LaY3Al8 (space group P-4m2, no. 115) by DFT-PBE -> electronic density of states near the Fermi level (within about 0.4 eV) 0.530 states/eV per atom
1T-TiSe2 (space group P-3m1, no. 164), biaxially strained by -3.6% in the (0001) plane by PBE+D3(BJ) -> electronic density of states near the Fermi level (within about 0.4 eV) 0.352 states/eV per atom
osbornite (TiN) by DFT-PBE -> electronic density of states near the Fermi level (within about 0.4 eV) 0.426 states/eV per atom
HfNbN2 (space group P3m1) by DFT (LDA) -> electronic density of states near the Fermi level (within about 0.4 eV) 0.359 states/eV per atom
Pt2CuAl (space group P4/mmm) by DFT-PBEsol -> electronic density of states near the Fermi level (within about 0.4 eV) 0.216 states/eV per atom
Hf2TiSe6 (space group P-3m1, no. 164), Nb_Ti, 1 out of 4 by DFT-PBE -> electronic density of states near the Fermi level (within about 0.4 eV) 0.221 states/eV per atom
Ti7C3N4 (space group R3m), S substituting for N (site 3 of 4), 8.33% S by DFT-PBEsol -> electronic density of states near the Fermi level (within about 0.4 eV) 0.318 states/eV per atom
CoNiSi4 (space group Pmmn, no. 59), Zn_Co, 1 out of 4 by DFT-PBEsol -> electronic density of states near the Fermi level (within about 0.4 eV) 0.267 states/eV per atom
TaSi3C2Ge2 (space group Pm, no. 6), neutral Cu_i, 32-site supercell by DFT-PBE -> electronic density of states near the Fermi level (within about 0.4 eV) 0.236 states/eV per atom
Hf2TaNbV8 (space group R3m, no. 160) by DFT (r2SCAN) (remark: doubtful) -> electronic density of states near the Fermi level (within about 0.4 eV) 1.450 states/eV per atom
PbGe11 (space group P3m1, no. 156), Sb_Pb, 1 out of 4 by DFT (r2SCAN) -> electronic density of states near the Fermi level (within about 0.4 eV) 0.119 states/eV per atom
WN (space group P3m1, no. 156), biaxially strained by +1.2% in the (0001) plane by LAK -> electronic density of states near the Fermi level (within about 0.4 eV) 0.519 states/eV per atom
face-centered cubic Pd by vdW-DF-C09 (remark: doubtful) -> electronic density of states near the Fermi level (within about 0.4 eV) 1.607 states/eV per atom
1T-TiS2 (space group P-3m1), neutral Ti interstitial, 27-atom cell by r2SCAN+rVV10 -> electronic density of states near the Fermi level (within about 0.4 eV) 0.397 states/eV per atom
TiPtSe2Te2 (space group Pm, no. 6), S_Se (next to 1 Pt and 2 Ti), 1 out of 8 by r2SCAN+rVV10 -> electronic density of states near the Fermi level (within about 0.4 eV) 0.260 states/eV per atom
Co3Al8 (space group C2/m, no. 12) by DFT (r2SCAN) -> electronic density of states near the Fermi level (within about 0.4 eV) 0.357 states/eV per atom